With r2SCAN+U, we obtain for NiMn3Fe4O12 (space group R32) a computed band gap of 0.73 eV.
Calculations on CaBe(OH)4 (space group Cc) with r2SCAN+rVV10 yield a computed band gap of 5.25 eV.